First-principles data

MS1 gives ordered Hf0.5Ti0.5W2 (F-43m) a density of states within about 0.4 eV of the Fermi energy of 0.464 states/eV per atom.